First-principles data

formula & case & method & remark & result \\
\hline
amorphous In-Ga-O with In:Ga = 1:2 & In atom (bonded to 6 O; to 5 O without the defect; 3.65 Å from the defect) at an O vacancy holding one H (charge +1; as H on metal; the missing O was bonded to 1 In and 2 Ga; nearest metals Ga at 1.7 Å, In at 2.2 Å, Ga at 2.4 Å, In at 3.2 Å and Ga at 3.6 Å) & HSE06 on r²SCAN geometries & such values missed their lab check, which had only other elements; a learned potential made the glass & ¹¹⁵In quadrupole coupling C_Q (eQV_zz/h) 249 MHz \\
In₂O₃ with an amorphous structure & In atom (bonded to 6 O; 3.22 Å from the defect) at an O vacancy holding two H (charge 0; as two H on metals; the missing O was bonded to 3 In; nearest metals In at 2.2 Å, In at 2.3 Å, In at 2.4 Å, In at 3.2 Å and In at 3.2 Å) & r²SCAN & such values missed their lab check, which had only other elements; a learned potential made the glass & ¹¹⁵In quadrupole coupling C_Q (eQV_zz/h) 270 MHz; η (EFG) 0.20 \\
amorphous In-Ga oxide (In:Ga = 1:1) & In atom (bonded to 5 O; 2.80 Å from the defect) at interstitial H (charge +1; as a hydroxyl; nearest metals Ga at 2.4 Å, Ga at 2.7 Å, In at 2.8 Å, In at 2.8 Å and In at 2.8 Å) & LAK on r²SCAN geometries & such values missed their lab check, which had only other elements; a learned potential made the glass; the sign means little, as η is near 1 & ¹¹⁵In quadrupole coupling C_Q (eQV_zz/h) -230 MHz \\
amorphous In-Ga-O with In:Ga = 2:1 & In atom (bonded to 6 O at 2.03 to 2.28 Å), pristine structure from quench run 8 & r²SCAN with semicore states & such values missed their lab check, which had only other elements; a learned potential made the glass & ¹¹⁵In quadrupole coupling C_Q (eQV_zz/h) -248 MHz \\
amorphous 1:1:2 indium-gallium-zinc oxide & In atom (bonded to 6 O; 2.82 Å from the defect) at interstitial H (charge -1; as a hydroxyl; nearest metals Ga at 2.3 Å, Ga at 2.4 Å, In at 2.8 Å, In at 2.8 Å and Zn at 2.9 Å) & LAK on r²SCAN geometries & such values missed their lab check, which had only other elements; a learned potential made the glass; it may ionize in a larger cell; metals trap two of the electrons, and in HSE06 such forms are almost never as stable as charge +1; includes a lasting rearrangement of the glass & ¹¹⁵In quadrupole coupling C_Q (eQV_zz/h) -83 MHz \\
InGaZnO₄ with an amorphous structure & In atom (bonded to 6 O and 1 H; to 6 O without the defect; 2.08 Å from the defect) at an O vacancy with one H 4.2 Å away (charge -1; as H on metal; the missing O was bonded to 2 In, 1 Ga and 1 Zn; the metals nearest to the vacant site are In at 1.6 Å, In at 2.0 Å, Zn at 2.2 Å, Ga at 3.3 Å and Ga at 3.4 Å) & r²SCAN & such values missed their lab check, which had only other elements; a learned potential made the glass; metals trap two of the electrons, and in HSE06 such forms are almost never as stable as charge +1 & ¹¹⁵In quadrupole coupling C_Q (eQV_zz/h) -145 MHz; η (EFG) 0.79 \\
amorphous 2:1:1 indium-gallium-zinc oxide & In atom (bonded to 6 O at 2.15 to 2.35 Å), pristine structure from quench run 8 & r²SCAN with semicore states & such values missed their lab check, which had only other elements; a learned potential made the glass & ¹¹⁵In quadrupole coupling C_Q (eQV_zz/h) -156 MHz \\
amorphous 2:1:2 indium-gallium-zinc oxide & In atom (bonded to 4 O; 3.77 Å from the defect) at an O vacancy with one H 2.2 Å away (charge -1; as H on metal; the missing O was bonded to 1 In and 3 Zn; the metals nearest to the vacant site are Zn at 1.5 Å, In at 1.9 Å, Zn at 2.4 Å, Zn at 2.5 Å and Zn at 3.7 Å) & HSE06 on r²SCAN geometries & such values missed their lab check, which had only other elements; a learned potential made the glass; metals trap two of the electrons, and in HSE06 such forms are almost never as stable as charge +1 & ¹¹⁵In quadrupole coupling C_Q (eQV_zz/h) -261 MHz \\
amorphous 2:1:3 indium-gallium-zinc oxide & In atom (bonded to 6 O; to 5 O without the defect; 3.89 Å from the defect) at interstitial H (charge +1; as a hydroxyl; nearest metals Zn at 2.5 Å, Zn at 2.5 Å, Zn at 2.6 Å, In at 2.7 Å and In at 3.2 Å) & r²SCAN & such values missed their lab check, which had only other elements; a learned potential made the glass; includes a lasting rearrangement of the glass & ¹¹⁵In quadrupole coupling C_Q (eQV_zz/h) 93 MHz; η (EFG) 0.59 \\
amorphous In-Ga-Zn oxide (In:Ga:Zn = 3:2:1) & In atom (bonded to 6 O at 2.09 to 2.36 Å) (the lower in coupling of 2 such), defect-free, quenched sample 5 & LAK on r²SCAN geometries & such values missed their lab check, which had only other elements; a learned potential made the glass & ¹¹⁵In quadrupole coupling C_Q (eQV_zz/h) -246 MHz \\
amorphous In-Ga-Zn oxide (In:Ga:Zn = 1:2:1) & In atom (bonded to 4 O; 3.83 Å from the defect) at an O vacancy holding one H (charge +1; as H on metal; the missing O was bonded to 1 In and 2 Ga; nearest metals Ga at 1.6 Å, Ga at 2.8 Å, In at 2.8 Å, In at 2.9 Å and Zn at 3.2 Å) & LAK on r²SCAN geometries & such values missed their lab check, which had only other elements; a learned potential made the glass & ¹¹⁵In quadrupole coupling C_Q (eQV_zz/h) 198 MHz \\
amorphous 3:1:2 indium-gallium-zinc oxide & In atom (bonded to 6 O; 3.85 Å from the defect) at an O vacancy holding one H (charge -1; as H on metal; the missing O was bonded to 1 In and 2 Zn; nearest metals Zn at 1.8 Å, Zn at 2.0 Å, In at 2.1 Å, In at 3.3 Å and Ga at 3.4 Å) & LAK on r²SCAN geometries & such values missed their lab check, which had only other elements; a learned potential made the glass; it may ionize in a larger cell; metals trap two of the electrons, and in HSE06 such forms are almost never as stable as charge +1 & ¹¹⁵In quadrupole coupling C_Q (eQV_zz/h) -194 MHz \\
amorphous In-Zn-O with In:Zn = 2:1 & In atom (bonded to 5 O; to 4 O without the defect; 2.71 Å from the defect) at interstitial H (charge -1; as a hydroxyl; nearest metals In at 2.4 Å, In at 2.5 Å, Zn at 2.6 Å, In at 2.7 Å and In at 2.8 Å) & r²SCAN & such values missed their lab check, which had only other elements; a learned potential made the glass; it may ionize in a larger cell; metals trap two of the electrons, and in HSE06 such forms are almost never as stable as charge +1; includes a lasting rearrangement of the glass & ¹¹⁵In quadrupole coupling C_Q (eQV_zz/h) 197 MHz; η (EFG) 0.27 \\
amorphous In-Zn oxide (In:Zn = 1:5) & In atom (bonded to 4 O; to 5 O without the defect; 2.54 Å from the defect) at an O vacancy (charge 0; the missing O was bonded to 2 In and 2 Zn; nearest metals In at 1.2 Å, Zn at 2.0 Å, In at 2.5 Å, Zn at 2.7 Å and Zn at 3.6 Å) & r²SCAN & such values missed their lab check, which had only other elements; a learned potential made the glass & ¹¹⁵In quadrupole coupling C_Q (eQV_zz/h) -238 MHz; η (EFG) 0.42 \\
amorphous In-Ga-Zn oxide (In:Ga:Zn = 3:1:1) & In atom (bonded to 6 O; 3.28 Å from the defect) at an O vacancy holding two H (charge 0; as two H on metals; the missing O was bonded to 1 In and 2 Ga; nearest metals Ga at 2.0 Å, Ga at 2.2 Å, In at 2.7 Å, In at 3.4 Å and In at 3.6 Å) & r²SCAN & such values missed their lab check, which had only other elements; a learned potential made the glass & ¹¹⁵In quadrupole coupling C_Q (eQV_zz/h) 162 MHz; η (EFG) 0.50 \\
amorphous 4:1:1 indium-gallium-zinc oxide & In atom (bonded to 5 O at 2.08 to 2.22 Å), pristine structure from quench run 7 & LAK on r²SCAN geometries & such values missed their lab check, which had only other elements; a learned potential made the glass & ¹¹⁵In quadrupole coupling C_Q (eQV_zz/h) -161 MHz \\